Simulation summary

We ran rigid-ion Morse (force field) on magnesium orthosilicate (space group P-3m1) (ε_[0001] = -1%, uniaxial) and found that its lowest q = 0 optical phonon frequency ν_opt (minus sign if imaginary) is 115.5 cm⁻¹.
When VMoN2 (space group P-3m1) (-1.5% equibiaxial strain in (0001)) is calculated with CHGNet 0.3.0 (machine-learned potential), the lowest q = 0 optical phonon frequency ν_opt (minus sign if imaginary) is 95.91 cm⁻¹.
When BaMgSe2 (space group R-3m) (under 4 GPa) is calculated with MACE-MPA-0 (machine-learned potential), the lowest q = 0 optical phonon frequency ν_opt (minus sign if imaginary) is 106.5 cm⁻¹.
When ordered In0.5Ga1.5O3 (space group R3) is calculated with PET-OMAD-S (machine-learned potential), the lowest q = 0 optical phonon frequency ν_opt (minus sign if imaginary) is 137.2 cm⁻¹.
When Ga2AlAs3 (space group P3m1) (ε_[11-20] = -1%, uniaxial) is calculated with GFN1-xTB (tight binding), the lowest q = 0 optical phonon frequency ν_opt (minus sign if imaginary) is 41.91 cm⁻¹.
We ran PBE+D3 on cubic cesium lead bromide (space group Pm-3m) (shear strain of +3.6% between the [110] and [001] directions) and found that its lowest q = 0 optical phonon frequency ν_opt (minus sign if imaginary) is 30.47 cm⁻¹.
We ran r2SCAN+D3(BJ) on antifluorite potassium sulfide and found that its lowest q = 0 optical phonon frequency ν_opt (minus sign if imaginary) is 134.4 cm⁻¹.
We ran PET-OMat-S (machine-learned potential) on ZnTi2P2Cl2 (space group Cm) and found that its lowest q = 0 optical phonon frequency ν_opt (minus sign if imaginary) is 80.24 cm⁻¹.
When Pb3ZrSn2O9 (space group Amm2) is calculated with SevenNet-l3i5 (machine-learned potential), the lowest q = 0 optical phonon frequency ν_opt (minus sign if imaginary) is -47.56 cm⁻¹.
When ordered Sc0.25In0.75N (space group Pm-3m) (biaxially strained by -4.5% in the (001) plane, cell otherwise fixed) is calculated with MACE-MPA-0+D3(BJ) (machine-learned potential), the lowest q = 0 optical phonon frequency ν_opt (minus sign if imaginary) is 103.2 cm⁻¹.
When ordered In0.5Ga0.5Sb (space group P3m1) is calculated with PET-OMat-S+D3(BJ) (machine-learned potential), the lowest q = 0 optical phonon frequency ν_opt (minus sign if imaginary) is 26.42 cm⁻¹.
We ran MACE-MPA-0 (machine-learned potential) on GaAlS3 (space group Cm) and found that its lowest q = 0 optical phonon frequency ν_opt (minus sign if imaginary) is 45.51 cm⁻¹.
When KLi2AsO4 (space group I-42m) is calculated with DFT (PBEsol), the lowest q = 0 optical phonon frequency ν_opt (minus sign if imaginary) is 155.5 cm⁻¹, the orientationally averaged electronic relative permittivity εr,∞ is 2.873, the static refractive index n(0) averaged over directions is 1.695 and the birefringence Δn (ne − no) is 0.021.
When lanthanum disilicate (space group P21/m) is calculated with r2SCAN+D3(BJ)-ATM, the lowest q = 0 optical phonon frequency ν_opt (minus sign if imaginary) is 55.30 cm⁻¹, the orientationally averaged electronic relative permittivity εr,∞ is 3.152 and the static refractive index n(0) averaged over directions is 1.775. In experiments on La2Si2O7 (phase not stated), the refractive index is 1.752 (at 589 nm, least principal value).
When BaCd2P2 (space group P-3m1) (-0.5% equibiaxial strain in (11-20)) is calculated with DFT (PBE), the lowest q = 0 optical phonon frequency ν_opt (minus sign if imaginary) is 67.83 cm⁻¹.
When ordered Cd0.5Zn0.5Te (space group P3m1) (-3% strain along [11-20], no Poisson relaxation) is calculated with MACE-MPA-0 (machine-learned potential), the lowest q = 0 optical phonon frequency ν_opt (minus sign if imaginary) is 32.42 cm⁻¹.